With ωB97M-V/SMD//B3LYP-D4, we obtain for HF attack on a GeH2(OH)-SiH3 cluster representing SiGe with Ge–Si bond rupture in aqueous medium (extra explicit H2O: 3, etchant: 1 mol/L, pathway: direct, no adduct) (remark: this method missed its lab check) an electronic energy of the reactant complex relative to the separated reactants of -31.8 kJ/mol, an electronic energy of the transition state relative to the separated reactants (Ge-F forms, Ge-Si breaks and 4 H transfers) of 118.8 kJ/mol and an electronic energy of the product complex relative to the separated reactants of -60.5 kJ/mol.
Calculations on the aqueous cleavage of the Si-O bond of Si(CH3)3-OSi(OH)3 (a cluster model of a silylated oxide or low-k film) by acetic acid (microsolvated by 3 extra waters, 1 mol/L etchant, associative route) with ωB97M-V/SMD//B3LYP-D4 (remark: this method missed its lab check) yield an electronic energy of the reactant complex relative to the separated reactants of -53.9 kJ/mol, an electronic energy of the first transition state relative to the separated reactants (Si-O forms and 2 H transfers) of 46.5 kJ/mol, an electronic energy of the intermediate relative to the separated reactants (adduct) of 41.1 kJ/mol, an electronic energy of the second transition state relative to the separated reactants (Si-O breaks and H transfer) of 43.7 kJ/mol and an electronic energy of the product complex relative to the separated reactants of -23.8 kJ/mol.
Calculations on the aqueous cleavage of the Si-C bond of Si(OSiH3)3-CH3 (a cluster model of a low-k organosilicate) by OH⁻ (3 further explicit waters, etchant at 1 mol/L, associative path) with ωB97M-V/SMD//B3LYP-D4 (remark: this method missed its lab check) yield an electronic energy of the reactant complex relative to the separated reactants of -28.4 kJ/mol, an electronic energy of the first transition state relative to the separated reactants (Si-O forms) of -16.1 kJ/mol, an electronic energy of the intermediate relative to the separated reactants (adduct) of -63.1 kJ/mol, an electronic energy of the second transition state relative to the separated reactants (Si-C breaks and H transfer) of 61.7 kJ/mol and an electronic energy of the product complex relative to the separated reactants of -161.8 kJ/mol.
With ωB97M-V/SMD//B3LYP-D4, we obtain for the aqueous cleavage of the Si-O bond of Si(OH)3-OSO2OH (a cluster model of SiO2 in sulfuric acid) by water (associative route in pure H₂O, 3 explicit waters in addition to the reactants) (remark: this method missed its lab check) an electronic energy of the reactant complex relative to the separated reactants of -95.8 kJ/mol, an electronic energy of the first transition state relative to the separated reactants (Si-O forms) of -75.6 kJ/mol, an electronic energy of the intermediate relative to the separated reactants (adduct) of -81.9 kJ/mol, an electronic energy of the second transition state relative to the separated reactants (Si-O breaks and H transfer) of -54.2 kJ/mol and an electronic energy of the product complex relative to the separated reactants of -109.1 kJ/mol.
With ωB97M-V/SMD//B3LYP-D4, we obtain for the H3PO4-assisted Si-N hydrolysis step in aqueous etching of SiCN (modeled by the Si(CH2SiH3)(OH)2-NHSiH3 cluster) (microsolvated by 3 extra waters, 1 mol/L etchant, associative route) (remark: this method missed its lab check) an electronic energy of the reactant complex relative to the separated reactants of -45.6 kJ/mol, an electronic energy of the first transition state relative to the separated reactants (Si-O forms) of -33.9 kJ/mol, an electronic energy of the first intermediate relative to the separated reactants (adduct) of -49.0 kJ/mol, an electronic energy of the second transition state relative to the separated reactants (H transfer) of -47.2 kJ/mol, an electronic energy of the second intermediate relative to the separated reactants (adduct) of -49.6 kJ/mol and an electronic energy of the third transition state relative to the separated reactants (Si-N breaks) of -46.5 kJ/mol.
With ωB97M-V/SMD//B3LYP-D4, we obtain for HCl attack on an In(OH)2(H2O)-NHIn(OH)2(H2O) cluster representing InN with In–N bond rupture in aqueous medium (reactants plus 3 explicit H2O, preformed etchant complex conc. 1 M, incoming group attaches to the metal first) (remark: this method missed its lab check; includes the metal's uptake of water; the metal may hold too few waters; forms with a further bridge, which can be much lower, were left out) an electronic energy of the reactant complex relative to the separated reactants of -155.3 kJ/mol, an electronic energy of the intermediate relative to the separated reactants (with the bond whole and a new group other than water on the metal) of -176.3 kJ/mol, an electronic energy of the second transition state relative to the separated reactants (In-N breaks) of -111.6 kJ/mol and an electronic energy of the product complex relative to the separated reactants of -170.8 kJ/mol.
Calculations on the Si-Si cleavage reaction between F⁻(aq) and the Si(OH)3-SiH2OH cluster model of silicon (microsolvated by 3 extra waters, 1 mol/L etchant, associative route) with ωB97M-V/SMD//B3LYP-D4 (remark: this method missed its lab check) yield an electronic energy of the reactant complex relative to the separated reactants of -72.7 kJ/mol, an electronic energy of the first transition state relative to the separated reactants (Si-F forms) of -51.4 kJ/mol, an electronic energy of the first intermediate relative to the separated reactants (adduct) of -62.5 kJ/mol, an electronic energy of the second transition state relative to the separated reactants (Si-Si breaks) of -26.1 kJ/mol, an electronic energy of the second intermediate relative to the separated reactants (with the bond broken and a new group on the center) of -48.6 kJ/mol and an electronic energy of the third transition state relative to the separated reactants (H transfer) of -34.3 kJ/mol.
With ωB97M-V/SMD//B3LYP-D4, we obtain for the aqueous-phase attack of the OH⁻ ion that cleaves the Si–N bond of Si(NH2)2F-NHSiH3 (a cluster representing silicon nitride) (1 further explicit water, etchant at 1 mol/L, associative path) (remark: this method missed its lab check; with so few waters the separated reactants lie too high, so the etchant seems too reactive) an electronic energy of the reactant complex relative to the separated reactants of -27.9 kJ/mol, an electronic energy of the first transition state relative to the separated reactants (Si-O forms) of -8.6 kJ/mol, an electronic energy of the first intermediate relative to the separated reactants (adduct) of -89.5 kJ/mol, an electronic energy of the second transition state relative to the separated reactants (H transfer) of -39.0 kJ/mol, an electronic energy of the second intermediate relative to the separated reactants (adduct) of -46.0 kJ/mol and an electronic energy of the third transition state relative to the separated reactants (Si-N breaks and H transfer) of -43.8 kJ/mol.